Computed values

## MnFe$_{6}$Ni (space group P4/mmm, No. 123)
DFT (PBEsol) results
net spin moment: 2.0 μB per atom

## HfZrS3Se (space group P3m1), +2% uniaxial strain along [0001], other dimensions held
MACE-MPA-0+D3(BJ) (machine-learned potential) results
remark: without LO-TO splitting
highest-frequency Γ mode without LO–TO splitting: 322 cm⁻¹